HSE06 on r2SCAN geometries run on a-InGaZnO₄ (cooling rate 3 K/ps), Zn atom (bonded to 5 O; 2.50 Å from the defect) at interstitial H (charge +1; as a hydroxyl; nearest metals Zn at 2.3 Å, Zn at 2.4 Å, Zn at 2.5 Å, Ga at 2.6 Å and In at 2.9 Å) (remark: such values missed their lab check; a learned potential made the glass; includes a lasting rearrangement of the glass; the sign means little, as η is near 1) finished: ⁶⁷Zn C_Q = -11.1 MHz
HSE06 on r2SCAN geometries run on amorphous phase of In-Ga-Zn-O with 4:2:3 cation stoichiometry, In atom (bonded to 6 O; 2.72 Å from the defect) at an O vacancy with one H 3.4 Å away (charge -1; as H on metal; the missing O was bonded to 1 In, 1 Ga and 2 Zn; the metals nearest to the vacant site are In at 1.4 Å, In at 2.1 Å, In at 2.1 Å, Zn at 3.0 Å and Ga at 3.4 Å) (remark: such values missed their lab check, which had only other elements; a learned potential made the glass; metals trap two of the electrons, and in HSE06 such forms are almost never as stable as charge +1; the sign means little, as η is near 1) finished: ¹¹⁵In quadrupolar coupling constant C_Q = -148 MHz
HSE06 on r2SCAN geometries run on amorphous InZnO_x (In/Zn = 1/2), Zn atom (neighbours O at 2.00, 2.03, 2.13, 2.18 and 2.23 Å; nearest metal Zn at 2.59 Å; 1.83 Å from the defect) at an O vacancy with one H 2.7 Å away (charge 0; as H on metal; the missing O was bonded to 1 In and 3 Zn; the metals nearest to the vacant site are Zn at 1.8 Å, Zn at 1.9 Å, Zn at 1.9 Å, In at 2.6 Å and In at 2.9 Å) (remark: a learned potential made the glass; it may ionize in a larger cell; this form is never the stable one in HSE06) finished: s-orbital spin population in the atom's PAW sphere = 0.008 electrons, p-electron spin moment of the atom within its PAW sphere = 0.011 electrons, d contribution to the atomic spin moment inside the PAW sphere = 0.012 electrons
r2SCAN ΔSCF on HSE06 geometries run on SiO₂ on Si₀.₅Ge₀.₅(001) biaxially strained to the Si lattice constant, O atom (bonded to 2 Si at 1.64 to 1.66 Å with an angle of 161°; 2.6 Å from the defect's centre; 2.9 Å into the amorphous SiO2 from the interface) at an O vacancy (charge 0; 2.2 Å into the amorphous SiO2 from the interface) in a stack (remark: atoms' shifts narrowly missed their lab check; one small model of the interface; the alloy is an ordered stand-in) finished: ΔBE (O 1s, same atom, with defect minus without) = -0.32 eV